r2SCAN predicts that ordered Na₀.₅Li₁.₅ZnGeSe₄ in P1 (remark: doubtful: the cell and its end members may not have kept one structure) has a Li₂ZnGeSe₄–Na₂ZnGeSe₄ mixing energy (Pc endmembers as reference) of 4.457 meV/atom.